Simulation summary

With GGA-PBEsol, we obtain for diffusion of the pair of substitutional B and a vacancy on Si sites along the (113) twin boundary in C54 TiSi2 (with a the shortest axis and c the longest) (remark: not checked against measurements) a ΔE_seg (reference: same defect in bulk TiSi2, negative = segregation favored) of -2.94 eV.